Simulation summary

Compound	Symmetry	Case	Functional	Length of the defect's N-Ga bond [Å]
bixbyite In2O3	Ia-3	Ga on In's site next to N on O's site, charge -1, C1 symmetry	RPBE at r2SCAN's lattice	1.974